Simulation summary

We ran r2SCAN+rVV10 on the (110) surface of BaIrZn3 in Imma (remark: perhaps lowered by a distortion) and found that its surface energy per unit area is 1.19 J/m2. We ran r2SCAN meta-GGA on the (111) GdAlF<sub>6</sub> surface in Fm-3m and found that its surface energy per unit area is 0.83 J/m2. We ran r2SCAN meta-GGA on the (10-11) Hf<sub>2</sub>GaN surface in P6<sub>3</sub>/mmc and found that its surface energy per unit area is 1.79 J/m2. When the (3-1-21) Fe<sub>12</sub>Rh surface in R-3 is calculated with r2SCAN meta-GGA, the surface energy per unit area is 2.53 J/m2. We ran r2SCAN meta-GGA on the (120) face of triniobium germanide (Nb<sub>3</sub>Ge) in P4<sub>2</sub>/n and found that its surface energy per unit area is 2.19 J/m2. We ran r2SCAN meta-GGA on the (011) weberite-type Na<sub>2</sub>NiCrF<sub>7</sub> surface and found that its surface energy per unit area is 0.62 J/m2. We ran r2SCAN meta-GGA on the (11-20) PdCu<sub>6</sub> surface in R-3m and found that its surface energy per unit area is 1.57 J/m2. When the (110) K<sub>4</sub>Sn<sub>3</sub>Se<sub>8</sub> surface in Ccce is calculated with r2SCAN+rVV10, the surface energy per unit area is 0.29 J/m2. We ran r2SCAN meta-GGA on the (111) Zr<sub>2</sub>BeSi surface in Amm2 and found that its surface energy per unit area is 2.00 J/m2. We ran r2SCAN meta-GGA on the (001) Sc<sub>2</sub>Se<sub>2</sub>S surface in C2/m and found that its surface energy per unit area is 0.64 J/m2. When the (110) surface of ZnSnSbP in Cc is calculated with r2SCAN meta-GGA (remark: may be polar), the surface energy per unit area is 0.62 J/m2. When the (001) tetragonal calcium wolframate surface is calculated with r2SCAN meta-GGA, the surface energy per unit area is 0.58 J/m2. We ran r2SCAN meta-GGA on the (101) surface of Zr5Ga3 in I4/mcm and found that its surface energy per unit area is 1.75 J/m2. We ran r2SCAN+rVV10 on the (001) La<sub>2</sub>Zn<sub>5</sub>Al surface in Amm2 and found that its surface energy per unit area is 1.23 J/m2. When the (221) Y<sub>3</sub>MgO surface in Pm-3m is calculated with r2SCAN+rVV10, the surface energy per unit area is 1.30 J/m2. We ran r2SCAN meta-GGA on the (111) Be<sub>2</sub>Sn<sub>2</sub>AsP<sub>3</sub> surface in C2 (remark: may be polar) and found that its surface energy per unit area is 0.97 J/m2. We ran r2SCAN meta-GGA on the (01-12) Zr<sub>3</sub>O surface in R-3c and found that its surface energy per unit area is 1.98 J/m2. When the (111) Heusler Co<sub>2</sub>TiAl surface in Fm-3m is calculated with r2SCAN meta-GGA, the surface energy per unit area is 2.86 J/m2. We ran r2SCAN+rVV10 on the (11-1) surface of Ag2SnSe3 in Cc and found that its surface energy per unit area is 0.45 J/m2. We ran r2SCAN meta-GGA on the (10-11) Cu<sub>2</sub>Si surface in P-62m and found that its surface energy per unit area is 0.82 J/m2. We ran r2SCAN meta-GGA on the (103) MgNi<sub>2</sub>Si<sub>2</sub> surface in I4/mmm (nonmagnetic calculation) and found that its surface energy per unit area is 1.26 J/m2. We ran r2SCAN meta-GGA on the (101) face of witherite (barium carbonate) and found that its surface energy per unit area is 0.44 J/m2. When the (010) NaGaSiO<sub>4</sub> surface in Pna2<sub>1</sub> is calculated with r2SCAN meta-GGA, the surface energy per unit area is 1.17 J/m2. When the (10-10) LiAgTiF<sub>6</sub> surface in P-31c is calculated with r2SCAN meta-GGA, the surface energy per unit area is 0.29 J/m2.